According to r2SCAN, a (112̄3) slab of Rh₃NiCe₂ (R3̄m, #166) has a work function Φ of 3.17 eV.
According to r2SCAN, a (112̄0) slab of Pt₃B (P6₃22, #182) has a work function Φ of 5.54 eV.
At the r2SCAN level, a (202̄5) slab of Ni₃Hf₂Si (R3̄m, #166) (spin-unpolarized) shows a work function Φ of 3.90 eV.
At the r2SCAN level, the (310) surface of SrCu4Sn2 (I4/mcm) shows a work function Φ of 3.89 eV.
According to r2SCAN, a (110) slab of Mn (P4₁32, #213) has a work function Φ of 3.85 eV. When Mn (α, I-43m) is measured, the work function is 3.83 eV.
According to r2SCAN, the (110) surface of CaPtZn2 (Pnma) has a work function Φ of 3.43 eV.
According to PBEsol, a (100) slab of Sn₆PdSr₂ (Cmce, #64) has a work function Φ of 3.10 eV.
At the r2SCAN level, a (112) slab of CuZrSiAs (P4/nmm, #129) shows a work function Φ of 4.41 eV.
At the r2SCAN level, a (110) slab of MgTb₂Ge₂ (P4/mbm, #127) shows a work function Φ of 3.36 eV.
According to r2SCAN, a (211) slab of tetragonal Cr₂B (spin-unpolarized) has a work function Φ of 4.91 eV. When Cr2B (phase not stated) is measured, the work function is 2.58 eV (298 K).
According to r2SCAN, the (111) surface of V2FeGe (P42/mmc) has a work function Φ of 4.01 eV.
At the r2SCAN level, a (120) slab of RhCd₇Hg₈O₁₆ (C2/m, #12) shows a work function Φ of 3.86 eV.
At the r2SCAN+rVV10 level, the (111) surface of Er2CuAl (P4/mmm) shows a work function Φ of 3.58 eV.
At the r2SCAN level, a (101̄2) slab of Hf₃Sc₂N₄ (P3̄m1, #164) shows a work function Φ of 3.03 eV.
According to r2SCAN+rVV10, a (100) slab of BiPdCa (Pnma, #62) has a work function Φ of 2.73 eV.
At the r2SCAN+rVV10 level, the (02-21) surface of Zr3Pd4 (R-3) shows a work function Φ of 3.75 eV.
According to r2SCAN, a (112) slab of Ag₅Pd₆Sb (Pmmm, #47) has a work function Φ of 4.63 eV.
According to r2SCAN, the (111) surface of orthorhombic PtSi (Pnma) has a work function Φ of 5.14 eV. Experimentally, PtSi (Pnma) has a work function of 5.4 eV (approximate mid-value of reported values).
At the r2SCAN level, a (107) slab of Ca₇Sb₃O₂ (I4/mmm, #139) shows a work function Φ of 3.02 eV.
At the r2SCAN+rVV10 level, a (112̄6) slab of Bi₂AsSe (R3̄m, #166) shows a work function Φ of 4.35 eV.
According to r2SCAN+rVV10, the (110) surface of ScZr2Si2 (P4/mbm) has a work function Φ of 3.14 eV.
At the r2SCAN level, a (100) slab of GaFe₄ (I4/m, #87) shows a work function Φ of 4.18 eV.
According to r2SCAN, the (011) surface of Ta3SnC (Cmcm) has a work function Φ of 3.97 eV.
According to r2SCAN, a (101) slab of tetragonal Mo₂B (I4/mcm, #140) has a work function Φ of 4.02 eV.
At the r2SCAN+rVV10 level, a (211) slab of A15 SnMo₃ (Pm3̄n, #223) shows a work function Φ of 4.39 eV.
According to r2SCAN, the (103) surface of LiGd4Pd2Sb (I4/mcm) has a work function Φ of 3.24 eV.
According to r2SCAN, a (101) slab of Ir₂MgTb₂ (C2/c, #15) has a work function Φ of 3.67 eV.
According to r2SCAN+rVV10, a (001) slab of Tl₃Sr₅ (I4/mcm, #140) has a work function Φ of 2.99 eV.
At the r2SCAN level, a (110) slab of Be₁₂Ta (I4/mmm, #139) shows a work function Φ of 4.84 eV.
At the r2SCAN level, a (101̄0) slab of Zn₆Ba₂Ge₃ (P6̄2m, #189) shows a work function Φ of 2.50 eV.
At the r2SCAN level, a (110) slab of Ga₂AsS (P4/mmm, #123) shows a work function Φ of 4.41 eV.
According to r2SCAN, a (103) slab of Ni₂TbP₂ (I4/mmm, #139) (spin-unpolarized) has a work function Φ of 3.94 eV.